Q: What does ωB97X-D3(BJ) give for gaseous CrS2⁺ (quartet, rearranged, cation of: chromium disulfide)?
A: The Cr-S distance (min.) is 2.277 Å and the θ(S–Cr–S) is 51 degrees.